First-principles data

crystal	space group	case	theory	remark	result
AlB2-type YSi2	-	Ru-on-Si substitution (Ru(Si)), 1 out of 16	PET-OMat-S (machine-learned potential)	-	substitution energy -1.64 eV
TiIrCoAl	F-43m	Pt substituting for Ir, 1 in 8	BEEF-vdW	doubtful: the average over energy may be far from the value at the Fermi level itself, and can even change the other way	spin polarisation near the Fermi level 50.44 %
Al3ZnCa3Ge2	#189	-	LAK	-	density of states within about 0.4 eV of the Fermi level 0.288 states/eV per atom
Hf2Si	#189	-	r2SCAN+SOC	-	volume 18.8 Å³/atom